First-principles data

La₂IrAs (Fm3̄m, no. 225) by r2SCAN with spin-orbit coupling => E_inv (r2SCAN, negative for inverted bands) 0.00 eV